Computed values

Task: estimate the r2SCAN+rVV10//rev-vdW-DF2 result for the reaction Mo(CH2CCH2)Cp(CO)2* → MoCp(CO)2* + CH2CCH2* on Mo(111) (remark: this method puts whole depositions too far uphill).
Answer: reaction energy with each species adsorbed separately -0.32 eV

Q: What does r2SCAN+rVV10//rev-vdW-DF2 give for the surface reaction CH₃C(C)C(C)CH(ads) + O(ads) → CH₂C(C)C(C)CH(ads) + OH(ads) on Ru(101̄1) (remark: not checked against measurements)?
A: The reaction energy with each species adsorbed separately is 0.29 eV.